Computed values

When a Lu_Hf-Li_i pair in monoclinic HfO2 (charge +1, spin 1/2, about C1 symmetry, nucleus: O with 1 Li at 1.80 Å, 2 Hf at 2.05 to 2.16 Å and 1 Lu at 2.21 Å, 2.82 Å from the atom with the most spin) is calculated with PBEsol on HSE06 geometries, the ¹⁷O isotropic hyperfine coupling constant is -7.38 MHz, the ¹⁷O anisotropic HFCC A_aniso (A∥ = A_iso + 2A_aniso) is -8.99 MHz and the local spin population from Voronoi analysis is 0.056 electrons. We ran DD-PBE0 on HSE06 geometries on a N_O-Cu_i pair in alpha-Al2O3 (charge -1, spin 1/2, about C1 symmetry, nucleus: O with 4 Al at 1.85 to 2.00 Å, 1.9 Å from the atom with the most spin) (remark: this charge is never the stable one) and found that its ¹⁷O isotropic hyperfine coupling constant is -32.4 MHz, its ¹⁷O anisotropic HFCC A_aniso (A∥ = A_iso + 2A_aniso) is -2.53 MHz, its CQ(¹⁷O) is 2.49 MHz and its local spin population from Voronoi analysis is 0.018 electrons. We ran DD-PBE0 on HSE06 geometries on a Ti_Zr-Va_O pair in monoclinic ZrO2 (charge 0, spin 1, on the O site with 3 Zr at a mean 2.09 Å, about C1 symmetry, nucleus: O with 4 Zr at 2.13 to 2.36 Å, 4.38 Å from the atom with the most spin) and found that its ¹⁷O isotropic hyperfine coupling constant is -2.62 MHz, its ¹⁷O anisotropic HFCC A_aniso (A∥ = A_iso + 2A_aniso) is -1.69 MHz, its CQ(¹⁷O) is -0.77 MHz and its local spin population from Voronoi analysis is 0.056 electrons.